{"formula": "(100)-oriented BaCuSn₂ surface", "sg": "Cmcm, No. 63", "xc": "r²SCAN+rVV10", "specific surface energy [J m⁻²]": 0.85}
{"formula": "O₈TiV₃", "sg": "P1, No. 1", "xc": "Boltzmann equation in r²SCAN+U", "wave-like tunneling fraction of the lattice thermal conductivity at 300 K from the Boltzmann transport equation with r2SCAN+U [%]": 10.00, "mean phonon Γ/ω at 300 K (r2SCAN+U BTE) [%]": 1.80}
{"formula": "Mo₅TiV₆", "sg": "P3m1, No. 156", "xc": "r²SCAN", "remark": "the magnetic order is undecided", "net magnetization [μB per atom]": 0.16}
{"formula": "(10-17)-oriented Bi₂Se₄Sn surface", "sg": "R3m, No. 160", "xc": "r²SCAN+rVV10", "specific surface energy [J m⁻²]": 0.48}
{"formula": "Ag₂CdGeTe₄", "sg": "I-4, No. 82", "case": "gap: HSE06, wavelength: 633, pitch: 285, height: 316", "xc": "an index that was given by hand", "remark": "with an index that was given by hand", "flat-lens zone efficiency at λ = 633 nm [%]": 83.7, "Re(ñ) of the film at 633 nm": 3.35, "imaginary part of the film's refractive index at 633 nm": 0.00}
{"formula": "GeIn₂N₄Zn", "sg": "Pmn2₁, No. 31", "xc": "HSE", "calculated E_gap [eV]": 1.71}
{"formula": "cubic barium metastannate", "sg": "Pm-3m, No. 221", "xc": "the Bethe-Salpeter equation (on r²SCAN's bands)", "Eb^BSE (lowest singlet exciton) [eV]": 0.144, "oscillator strength of the first bright exciton along its strongest polarization direction [per nm³]": 0.4, "total oscillator strength f_tot of the first bright exciton [per nm³]": 0.44, "E(first non-dark singlet) − E(S1) [meV]": 0.000, "energy of the first bright exciton relative to the lowest singlet exciton [meV]": 0.000}
{"formula": "B19 MoIr", "sg": "Pmma", "xc": "G0W0 from r²SCAN", "G0W0 quasiparticle lifetime of electrons 2 eV above the Fermi level [fs]": 10.7, "G₀W₀ IMFP for 2 eV electrons [nm]": 4.2, "G₀W₀ IMFP for 5 eV electrons [nm]": 1.7, "G0W0 quasiparticle lifetime of holes 2 eV below the Fermi level [fs]": 7.3, "inelastic scattering length of holes at 2 eV in the G0W0 approximation [nm]": 2.7}